Zr2HfN3 (P-3m1), on the lattice of Zr2TiN3
functional: MACE-MPA-0 (machine-learned potential)
shear modulus (Hill average): 156.2 GPa
Young's modulus (Hill average): 410.1 GPa
elastic constant C11: 561.6 GPa
elastic constant C12: 245.6 GPa
elastic constant C13: 288.7 GPa
elastic constant C33: 514.3 GPa

rhombohedral Sc-Fe-Al compound Sc2FeAl3 (#166)
functional: PBE
density of states within about 0.2 eV of the Fermi level: 0.892 states/eV per atom
spin polarisation near the Fermi level: -19.60 %
largest spin moment on one atom: 1.804 μB

monoclinic zirconium cobalt nickel silicide (Zr4CoNi3Si4) (#6), in the Ti4CoNi3Si4 lattice
functional: PBE
mean distance to the nearest neighbour: 2.381 Å
mean distance from the Zr site to its 11 nearest neighbours: 2.733 Å

trigonal Zn2BeSSe2 (#156)
functional: r²SCAN
remark: without LO-TO splitting
highest zone-center phonon frequency: 533 cm⁻¹

orthorhombic ordered SnHf0.5Ti0.5O3 (#38), in the Pb2HfTiO6 lattice
functional: r²SCAN
theoretical band gap: 2.23 eV

monoclinic ordered Sn0.625Ge0.375O (#8)
functional: LDA
remark: doubtful: it includes the strain energy of another functional's geometry
formation energy: -1.48 eV per atom

ε-Fe
functional: PBE
density of states within about 0.2 eV of the Fermi level: 1.235 states/eV per atom

monoclinic ordered MgSn0.5Ge0.5N2 (#7), ε_biax = +0.75% in the (100) plane
functional: PBE
mean electron effective mass: 0.19 electron masses

rhombohedral titanium niobium tantalum carbide (Ti2NbTa2C5) (#160), at 1.5 gigapascals
functional: r²SCAN
volume: 10.8 Å³ per atom

monoclinic tantalum vanadium selenide (Ta3VSe10) (#6)
functional: PET-MAD-S 1.6 (machine-learned potential)
volume: 27.2 Å³ per atom

marcasite-type RuSb2, ε_biax = +2% in the (001) plane
functional: PBEsol
energy relative to the unstrained cell: 16.71 meV/atom
mean in-plane stress, positive in tension: 6.218 GPa

MoSSe, two-dimensional crystal
functional: HSEsol
remark: doubtful
ionization potential: 5.79 eV